Calculated properties

crystal	system	method	remark	lg of the substrate-to-substrate uptake rate ratio, Cu(111) divided by SiO2, T = 150 °C	lg of the substrate-to-substrate uptake rate ratio, Cu(111) divided by SiO2, T = 250 °C	lg of the substrate-to-substrate uptake rate ratio, Cu(111) divided by SiO2, T = 350 °C
pristine Cu(111) compared to a-SiO2 with a surface OH density of 4.1 per nm²	initial uptake of bis(N,N'-diisopropylacetamidinato)cobalt with no inhibitor, P_prec = 10 Pa	transition-state theory on rev-vdW-DF2//r2SCAN+rVV10 (no better than guessing on published processes)	this method missed its lab check on sticking probabilities; first steps on ideal surfaces, not a film's selectivity; one patch of a glass that a learned potential made; the slab has a lower form; this approach missed its lab check on selectivity; uptake on Cu(111) may be too high; uptake on SiO2 is rough	3.3	3.2	3.0